With a mean-field microkinetic model on RPBE//rev-vdW-DF2 (worse than guessing on published processes), we obtain for thermal ALD of Mo on Mo(110) using MoOCl<sub>4</sub> and Zn(C<sub>2</sub>H<sub>5</sub>)<sub>2</sub> (doses: 10 Pa for 2 s then 100 Pa for 10 s, with 5 s purges) (remark: this model missed its lab check; saturation is unsure, as dense layers rebuild the surface; no growth of Mo, with solid Mo4O11 favoured; that may be false, as this functional puts deposition too far uphill) a net Mo growth per cycle (100 °C) of 0.00 atoms/nm², a net Mo growth per cycle (200 °C) of 0.00 atoms/nm², a net Mo growth per cycle (300 °C) of 0.00 atoms/nm² and a net Mo growth per cycle (400 °C) of 0.00 atoms/nm².